InGaZnO₄ (amorphous, low density, 4.75 g/cm³), In atom (bonded to 5 O at 2.06 to 2.24 Å), non-defective cell, melt-quench realization 4 by r²SCAN with semicore states (remark: such values missed their lab check, which had only other elements; a learned potential made the glass) -> quadrupole coupling C_Q of ¹¹⁵In -144 MHz